Computed values

Compound	Symmetry	Functional	net magnetization [T]	Fermi-level spin polarization [%]
NbMn4Pt15	P4/mmm	r2SCAN	0.73	18